When HfAu3 (R-3m) is calculated with DFT-LDA, the density of states N(E) averaged over approximately E_F ± 0.4 eV is 0.650 states/eV per atom.

When Hf2ZrCN2 (C2) (ordered, space group Imm2) is calculated with DFT (PBEsol), the density of states N(E) averaged over approximately E_F ± 0.4 eV is 0.251 states/eV per atom.

When Ta4WN5 (P-6m2) is calculated with DFT (r2SCAN), the density of states N(E) averaged over approximately E_F ± 0.2 eV is 0.220 states/eV per atom.

When La2Y2Lu2O9 (P3m1) (uniaxial [0001] strain of -2.4%) is calculated with DFT (PBE), the V/N is 14 Å³ per atom.